{"formula": "α-cristobalite SiO2(101) with 4.9 OCH3 per nm²", "case": "RuO4 adsorbed, 1.63 nm² cell", "xc": "r2SCAN+rVV10", "remark": "not checked against measurements", "energy of molecular adsorption, with negative values meaning bound [eV]": -0.51}
{"formula": "bare W(110)", "case": "bis(ethylcyclopentadienyl)ruthenium adsorbed on a full inhibitor layer of aniline (bound by aniline → C6H6N* + ½ H2; 2.7 per nm²), less one molecule per cell,, 1.48 nm² cell", "xc": "rev-vdW-DF2//r2SCAN+rVV10", "remark": "not checked against measurements", "energy of molecular adsorption, with negative values meaning bound [eV]": -0.94}
{"formula": "F-terminated amorphous HfO2 (6.7 F nm⁻²)", "case": "MoO2Cl2 adsorbed on a full inhibitor layer of butanethiol (bound by BuSH + F* → C4H9S* + HF; 4.2 per nm²), less one molecule per cell,, 1.19 nm² of surface per supercell", "xc": "r2SCAN+rVV10", "remark": "not checked against measurements; one patch of a glass that a learned potential made; the slab has a lower form", "energy of molecular adsorption, with negative values meaning bound [eV]": -1.13}
{"formula": "bare TiN(100)", "case": "bis(1-dimethylamino-2-propoxo)copper adsorbed on a full inhibitor layer of aniline (bound by aniline → C6H6N* + ½ H2; 4.5 per nm²), 1.78 nm² cell", "xc": "optB88-vdW//r2SCAN+rVV10", "remark": "not checked against measurements; its electronic state is in doubt", "energy of molecular adsorption, with negative values meaning bound [eV]": -0.98}
{"formula": "amorphous Al2O3 with 7.2 F per nm²", "case": "methoxo(methyl)bis(methylcyclopentadienyl)hafnium adsorbed, 2.22 nm² cell", "xc": "r2SCAN+rVV10", "remark": "not checked against measurements; one patch of a glass that a learned potential made; the slab has a lower form", "energy of molecular adsorption, with negative values meaning bound [eV]": -2.22}
{"formula": "clean ruthenium (0001) surface", "case": "tricarbonyl(trimethylenemethane)ruthenium adsorbed on a full inhibitor layer of butylamine (bound by BuNH2 → C4H10N* + ½ H2; 2.5 per nm²), 1.57 nm² of surface per supercell", "xc": "rev-vdW-DF2//r2SCAN+rVV10", "remark": "not checked against measurements; it binds more strongly between the inhibitors", "energy of molecular adsorption, with negative values meaning bound [eV]": -0.53}
{"formula": "clean molybdenum (110) surface", "case": "Mo(CO)6 adsorbed on a full inhibitor layer of octylphosphonic acid (bound by OctPO3H2 → PC8H18O3* + ½ H2; 5.9 per nm²), 1.54 nm² of surface per supercell", "xc": "rev-vdW-DF2//r2SCAN+rVV10", "remark": "not checked against measurements", "energy of molecular adsorption, with negative values meaning bound [eV]": -0.31}
{"formula": "clean copper (111) surface", "case": "RuO4 adsorbed on a full inhibitor layer of octylphosphonic acid (bound by OctPO3H2 → PC8H18O3* + ½ H2; 5.4 per nm²), less one molecule per cell,, 1.48 nm² of surface per supercell", "xc": "rev-vdW-DF2//r2SCAN+rVV10", "remark": "not checked against measurements; it binds more strongly between the inhibitors; the reference layer relaxed to a lower form", "energy of molecular adsorption, with negative values meaning bound [eV]": -0.45}
{"formula": "hydroxylated wurtzite ZnO(0001), with 5.6 bridging OH per nm²", "case": "HfCl4 adsorbed on a full inhibitor layer of butanethiol (bound by BuSH + OH* → C4H9S* + H2O; 5.5 per nm²), less one molecule per cell,, 1.44 nm² cell", "xc": "HSE06-D3(BJ)//r2SCAN+rVV10", "remark": "not checked against measurements; includes a rearrangement of the surface; the polar slab has an unscreened field", "energy of molecular adsorption, with negative values meaning bound [eV]": -1.00}